Calculated properties

crystal; case; theory; ⁶⁹Ga quadrupole coupling constant [MHz]; spin density integrated over the atom's Voronoi cell [electrons]
wurtzite gallium nitride; B_Ga-V_Ga associate, charge -2, spin 1/2, about C1 symmetry, nucleus: Ga with 4 N at 1.93 to 1.99 Å, 1.99 Å from the atom with the most spin; DD-PBE0 on HSE06 geometries; 17.3; -0.006